DFT results

| compound | space group | theory | average volume per atom [Å^3/atom] |
|---|---|---|---|
| PbGe5 | Cm | SOGGA | 25 |